At the r2SCAN+rVV10 level, CdPbPo₂ (P2₁2₁2₁) shows a total magnetic moment per atom of 0.0 μ_B/atom.

According to GGA-PBE, SrRu₂GaGe (Fdd2) has a total magnetic moment per atom of 0.0 μ_B/atom.

According to r2SCAN+rVV10, NiReCl₆ (Fdd2) has a total magnetic moment per atom of 0.1 μ_B/atom.

According to r²SCAN, Lu₂MoO₄(SeO₃)₂ (P1̄) has a total magnetic moment per atom of 0.0 μ_B/atom.